spinel nickel germanate, Sb at the Ge position (SbGe), 1 in 4 by BLYP => net magnetic moment of the simulation cell (spin only) 15.06 μB, highest spin magnetic moment among all atomic sites 1.515 μB
CdHgSeTe (Pmm2), neutral antisite Te on the Hg sublattice (TeHg), 32-atom cell by PBEsol+D3(BJ) (remark: doubtful: the moment doesn't fit the electron count, so bands are partly filled on this k-mesh) => net magnetic moment of the simulation cell (spin only) 1.899 μB, highest spin magnetic moment among all atomic sites 0.510 μB
tuite (Ca₃P₂O₈), Si at the P position (SiP), 25% Si by DFT (LDA) => net magnetic moment of the simulation cell (spin only) 0.992 μB, highest spin magnetic moment among all atomic sites 0.149 μB
scandium mononitride (I4/mmm), neutral N self-interstitial (Nᵢ), under -3% of biaxial strain in the (001) plane, 32-atom cell by DFT-PBEsol => net magnetic moment of the simulation cell (spin only) 1.051 μB, highest spin magnetic moment among all atomic sites 0.106 μB
sulvanite-type copper vanadium selenide, neutral vacancy on the vanadium sublattice (v_{V}), 32-atom cell by DFT-r2SCAN => net magnetic moment of the simulation cell (spin only) 1.082 μB, highest spin magnetic moment among all atomic sites 0.129 μB
anhydrite (calcium sulphate), neutral vacancy on the S sublattice (VS), 36-atom cell by PBE+D3 => net magnetic moment of the simulation cell (spin only) 6 μB, highest spin magnetic moment among all atomic sites 1.339 μB
Lu2TaNbO8 (P2), neutral Cu interstitial, 24-atom cell by LAK => net magnetic moment of the simulation cell (spin only) 1 μB, highest spin magnetic moment among all atomic sites 0.725 μB
alpha-silicon nitride (P31c), Bi at the Si position (BiSi) (site 2 of 2), 1 in 12 by PBE+D3(BJ) (remark: doubtful) => net magnetic moment of the simulation cell (spin only) 0.500 μB, highest spin magnetic moment among all atomic sites 0.078 μB
Cd₂ZnS₂Se (P3m1), As at the S position (AsS) (next to 3 Cd and 1 Zn), 12.5% As by mBJ (remark: doubtful) => net magnetic moment of the simulation cell (spin only) 1 μB
iron orthoniobate (Cmmm), F at the O position (FO) (next to 1 Fe and 2 Nb), 1 in 24 by DFT-PBE (remark: doubtful) => net magnetic moment of the simulation cell (spin only) 0.043 μB, highest spin magnetic moment among all atomic sites 3.705 μB
Al₃As₂Sb (I4̄m2), neutral vacancy on the As sublattice (VAs), 30-atom cell by DFT-HSE06 => net magnetic moment of the simulation cell (spin only) 0.988 μB, highest spin magnetic moment among all atomic sites 0.039 μB
ScAl₂N₃ (Immm), neutral vacancy on the Al sublattice (VAl), 30-atom cell by DFT-r2SCAN (remark: doubtful: the moment doesn't fit the electron count, so bands are partly filled on this k-mesh) => net magnetic moment of the simulation cell (spin only) 1.875 μB, highest spin magnetic moment among all atomic sites 0.387 μB
Al2SeS, Cd substituting for Al (next to 1 Al and 3 S) in a sheet, 12.5% Cd by DFT-PBE (remark: doubtful: the moment doesn't fit the electron count, so bands are partly filled on this k-mesh) => net magnetic moment of the simulation cell (spin only) 0.875 μB, highest spin magnetic moment among all atomic sites 0.071 μB
PbC2O4 (P-1), N substituting for C (site 1 of 2), 1 in 8 by DFT (LDA) => net magnetic moment of the simulation cell (spin only) 1 μB, highest spin magnetic moment among all atomic sites 0.331 μB
Sc4In3N7 (C2/m), neutral In vacancy (site 2 of 2), 28-atom cell by DFT-r2SCAN (remark: doubtful: the moment doesn't fit the electron count, so bands are partly filled on this k-mesh) => net magnetic moment of the simulation cell (spin only) 2.844 μB, highest spin magnetic moment among all atomic sites 0.331 μB
lithium fluoride (I4/mmm), neutral interstitial H (Hᵢ), under +0.5% of biaxial strain in the (001) plane, 32-atom cell by DFT-PBE => net magnetic moment of the simulation cell (spin only) 1 μB, highest spin magnetic moment among all atomic sites 0.542 μB